Simulation summary

According to vdW-DF-C09, Na replacing Sn (Na$_\text{Sn}$) in SnTi$_3$ (Pm$\bar{3}$m) (1/8 substitution) has a D(E) averaged from about 0.4 eV below to about 0.4 eV above E$_F$ of 1.409 states/eV per atom.

According to r²SCAN+rVV10, Ni replacing Pd (Ni$_\text{Pd}$) in PdCa$_3$Ba (Pm$\bar{3}$m) (1/8 substitution) has a D(E) averaged from about 0.4 eV below to about 0.4 eV above E$_F$ of 0.843 states/eV per atom.

At the r²SCAN+SOC level, Sb replacing Si (Sb$_\text{Si}$) in Ta$_4$SiSe$_8$ (F$\bar{4}$3m) (1/4 substitution) shows a D(E) averaged from about 0.4 eV below to about 0.4 eV above E$_F$ of 0.463 states/eV per atom.

At the BEEF-vdW level, Li substituting for Pd (next to 2 Cu, 3 In and 7 Pd) in Pd4CuIn (C2/m) (1 in 24) shows a D(E) averaged from about 0.4 eV below to about 0.4 eV above E$_F$ of 0.453 states/eV per atom.

At the vdW-DF-C09 level, Ag replacing Mg (Ag$_\text{Mg}$) in Mg$_3$Sr$_4$ (Cmmm) (1/12 substitution) shows a D(E) averaged from about 0.4 eV below to about 0.4 eV above E$_F$ of 0.991 states/eV per atom.

According to r²SCAN+rVV10, a neutral vacancy on the Al sublattice (V$_\text{Al}$) (next to 8 Al, 3 Nb and 1 W) in Al$_{12}$WNb$_2$Ti (Cmm2) (48-atom host supercell) has a D(E) averaged from about 0.4 eV below to about 0.4 eV above E$_F$ of 0.264 states/eV per atom.

According to r2SCAN meta-GGA, Mn replacing Pd (Mn$_\text{Pd}$) in orthorhombic PdSi (1/16 substitution) has a D(E) averaged from about 0.4 eV below to about 0.4 eV above E$_F$ of 0.261 states/eV per atom.

According to vdW-DF-cx, Ga replacing Si (Ga$_\text{Si}$) in ThSi2-type YSi$_2$ (1/36 substitution) has a D(E) averaged from about 0.4 eV below to about 0.4 eV above E$_F$ of 0.429 states/eV per atom.

At the r2SCAN meta-GGA level, neutral Pt on the Te site (Pt$_\text{Te}$) (site 1 of 2) in Pt$_4$SSe$_5$Te$_2$ (P1) (24-atom host supercell) shows a D(E) averaged from about 0.4 eV below to about 0.4 eV above E$_F$ of 0.219 states/eV per atom.

At the r2SCAN meta-GGA level, a neutral vacancy on the Nb sublattice (V$_\text{Nb}$) (next to 2 Nb and 6 Ta) in Nb$_3$Ta$_{13}$ (Amm2) (32-atom host supercell) (remark: doubtful) shows a D(E) averaged from about 0.4 eV below to about 0.4 eV above E$_F$ of 1.171 states/eV per atom.

According to DFT (PBEsol), Au replacing Fe (Au$_\text{Fe}$) in Pt$_4$Fe (R$\bar{3}$m) (1/7 substitution) has a D(E) averaged from about 0.4 eV below to about 0.4 eV above E$_F$ of 1.145 states/eV per atom, a spin polarisation near the Fermi level of -5.33 %, a total spin moment per cell of 21.97 μ_B and a maximum local spin moment of 2.985 μ_B.

According to HSE12s, Cu$_3$Si (C2/m) has a D(E) averaged from about 0.4 eV below to about 0.4 eV above E$_F$ of 0.252 states/eV per atom.